orthorhombic MgTe (magnesium telluride) (Imm2), As replacing Te, under +0.5% of biaxial strain in the (110) plane, 1 in 16; SCAN (remark: doubtful); net spin magnetization integrated over the cell 1 μB
CsPb2F5 (I4/mmm), O substituting for F (4-fold site), 1 in 20; r2SCAN+rVV10 (remark: doubtful: the moment doesn't fit the electron count, so bands are partly filled on this k-mesh); net spin magnetization integrated over the cell 0.778 μB; largest on-site spin moment 0.375 μB
trigonal Hf4ZrS2Se8 (P3m1), neutral missing Se atom (site 6 of 8), 45-atom cell; rVV10 (remark: doubtful); net spin magnetization integrated over the cell 0.189 μB; largest on-site spin moment 0.018 μB
rhombohedral Mg2Cd3S4Se (R3m), Mn replacing Cd (site 3 of 3), 8.33% Mn; DFT-PBEsol; net spin magnetization integrated over the cell 5 μB; largest on-site spin moment 4.162 μB
tetragonal Cs2MnF2Cl4 (I4/mmm), neutral missing Mn atom, 36-atom cell; DFT-r2SCAN; net spin magnetization integrated over the cell 13 μB; largest on-site spin moment 2.676 μB
cubic MgO2 (magnesium peroxide) (Pa-3), Na replacing Mg, 1 in 16; DFT-r2SCAN; net spin magnetization integrated over the cell 1 μB; largest on-site spin moment 0.061 μB
rhombohedral SrBiO3 (R3), neutral Li in an interstitial position, 30-atom cell; DFT-PBEsol; net spin magnetization integrated over the cell 1 μB; largest on-site spin moment 0.167 μB
monoclinic gadolinium oxide, Sc replacing Gd (site 1 of 3), 1 in 12; DFT-r2SCAN; net spin magnetization integrated over the cell 77 μB; largest on-site spin moment 6.753 μB
CsGdZnTe3 (Cmcm), neutral Gd vacancy, 36-atom cell; r2SCAN0; net spin magnetization integrated over the cell 32 μB; largest on-site spin moment 6.867 μB
tetragonal WMn2Si (P4/mmm), Al replacing Si, 1 in 8; DFT-PBEsol (remark: doubtful); net spin magnetization integrated over the cell 0.417 μB; largest on-site spin moment 0.027 μB
rhombohedral Ti4CrC2N3 (R3m), F replacing N (site 1 of 3), 1 in 12; DFT-r2SCAN (remark: doubtful); net spin magnetization integrated over the cell 8.459 μB
tetragonal PbTiO3 (P4mm), Rh substituting for Pb, 1 in 8; mBJ; net spin magnetization integrated over the cell 1 μB; largest on-site spin moment 0.848 μB
triclinic CaGe2O5 (P-1), C replacing O (site 4 of 5), 10% C; BLYP; net spin magnetization integrated over the cell 2 μB; largest on-site spin moment 0.822 μB
Cd5HgSe6 (R3), Bi substituting for Se (site 3 of 4), 1 in 12; BEEF-vdW (remark: doubtful: the moment doesn't fit the electron count, so bands are partly filled on this k-mesh); net spin magnetization integrated over the cell 0.751 μB; largest on-site spin moment 0.203 μB
monoclinic K2YBiS4 (P2/m), neutral Y interstitial, 32-atom cell; DFT-r2SCAN; net spin magnetization integrated over the cell 1 μB; largest on-site spin moment 0.306 μB
hexagonal perovskite barium nickelate, W replacing Ni, 1 in 6; r2SCAN+rVV10; net spin magnetization integrated over the cell 2 μB; largest on-site spin moment 0.780 μB
AcIrCoO6 (P312), neutral Ac interstitial, 27-atom cell; DFT-HSE06; net spin magnetization integrated over the cell 0.000 μB; largest on-site spin moment 0.009 μB
triclinic K3BiO4 (P-1), neutral missing K atom (site 1 of 3), 32-atom cell; DFT-PBEsol; net spin magnetization integrated over the cell 1 μB; largest on-site spin moment 0.193 μB
cubic HInO2 (P213), Cd replacing In, 1 in 8; optB86b-vdW; net spin magnetization integrated over the cell 0.999 μB; largest on-site spin moment 0.133 μB
Ruddlesden-Popper strontium orthotitanate, Er replacing Sr, 1 in 10; DFT-PBEsol (remark: doubtful); net spin magnetization integrated over the cell 2.61 μB; largest on-site spin moment 2.554 μB
monoclinic ordered In0.75Ga0.25P (Pm), Ru replacing Ga, 1 in 4; DFT-PBEsol (remark: doubtful); net spin magnetization integrated over the cell 0.334 μB; largest on-site spin moment 0.103 μB
Y2O2BrI (P4mm), Se substituting for Br, 1 in 4; DFT (LDA); net spin magnetization integrated over the cell 0.998 μB
monoclinic Y2C3N6 (C2/m), As replacing C (site 2 of 2), 1 in 9; r2SCAN+rVV10; net spin magnetization integrated over the cell 1 μB; largest on-site spin moment 0.266 μB
Cs4HClBr2 (P2/m), neutral H vacancy, 32-atom cell; r2SCAN+D3(BJ)-ATM; net spin magnetization integrated over the cell 1 μB; largest on-site spin moment 0.025 μB
orthorhombic Cd5ZnSe5Te (Pmm2), In replacing Cd (site 5 of 5), 1 in 10; DFT-HSE06 (remark: doubtful: a missing or small moment may come from starting with too little spin, or none); net spin magnetization integrated over the cell 0.000 μB; largest on-site spin moment 0.000 μB
cubic Rb2VMnF6 (Fm-3m), Ti replacing vanadium, 1 in 4; DFT-HSE06; net spin magnetization integrated over the cell 9 μB; largest on-site spin moment 4.248 μB
cubic SiC2N4 (Pn-3m), Cd replacing Si, 1 in 4; mBEEF; net spin magnetization integrated over the cell 2 μB; largest on-site spin moment 0.256 μB
3R-silver indium oxide, Ru replacing Ag, 1 in 7; rVV10; net spin magnetization integrated over the cell 3.075 μB; largest on-site spin moment 2.361 μB
spinel magnesium orthosilicate, As replacing Si, 1 in 8; DFT-PBEsol; net spin magnetization integrated over the cell 1 μB; largest on-site spin moment 0.173 μB
rhombohedral Hf2Zr2VN5 (R-3m), S replacing N (next to 3 Hf and 3 Zr), 1 in 20; DFT-r2SCAN (remark: doubtful: two programs disagree under PBEsol); net spin magnetization integrated over the cell 8.984 μB; largest on-site spin moment 1.982 μB
orthorhombic SiO2 (silica) (Cmc21), N replacing O (site 2 of 5), 1 in 16; DFT-r2SCAN; net spin magnetization integrated over the cell 1 μB; largest on-site spin moment 0.609 μB
hexagonal KPbP (P63mc), C replacing P, 12.5% C; PBEsol+D3(BJ) (remark: doubtful: the moment doesn't fit the electron count, so bands are partly filled on this k-mesh); net spin magnetization integrated over the cell 0.778 μB; largest on-site spin moment 0.485 μB